First-principles data

NiCu [Cmmm, no. 65] / SevenNet-l3i5 (machine-learned potential) / formation energy: 0.05 eV per atom
Ca2PbCl6 [P-3m1, no. 164] / SevenNet-0 (machine-learned potential) / formation energy: -2.04 eV per atom
VCu2Ge [P4/mmm, no. 123] / r²SCAN / formation energy: -0.06 eV per atom
Co2ZnAs [Fm-3m] / MACE-MPA-0 (machine-learned potential) / formation energy: -0.02 eV per atom
RbOs2S6 [Fd-3m] / MACE-MPA-0 (machine-learned potential) / formation energy: -0.18 eV per atom
ordered Ga0.5Al0.5As [P1, no. 1], P1 order / r²SCAN / formation energy: -0.54 eV per atom
ordered Hg0.5Zn0.5O [R3m, no. 160] / TPSS (remark: doubtful: it includes the strain energy of another functional's geometry) / formation energy: -0.74 eV per atom
VO2 [P-3m1] / PBE+D3(BJ) / formation energy: -2.11 eV per atom [measured: VO2 (monoclinic, P21/c): formation enthalpy = -713.8 kJ/mol (298 K)]
TaTiSi2 [Cmmm, no. 65] / PW91 (remark: doubtful: it includes the strain energy of another functional's geometry) / formation energy: -0.35 eV per atom
orthorhombic CoP / LDA / formation energy: -0.78 eV per atom [measured: formation enthalpy = -34 kcal/mol (298 K)]
CdCaO2 [P-4m2, no. 115] / PBEsol / formation energy: -1.96 eV per atom
TaW2B6 [P6/mmm, no. 191] / PBEsol / formation energy: -0.31 eV per atom
ordered YGa0.5In0.5N2 [R3m, no. 160] / MACE-MPA-0+D3(BJ) (machine-learned potential) / formation energy: -0.87 eV per atom
BaPbZr2O6 [P4/mmm, no. 123] / vdW-DF-C09 (remark: doubtful: it includes the strain energy of another functional's geometry) / formation energy: -3.17 eV per atom
Cd7Sn [P4/mmm, no. 123] / PW91 (remark: doubtful: it includes the strain energy of another functional's geometry) / formation energy: 0.04 eV per atom
NaCu4Sb2 [R-3m, no. 166] / PBE / formation energy: -0.09 eV per atom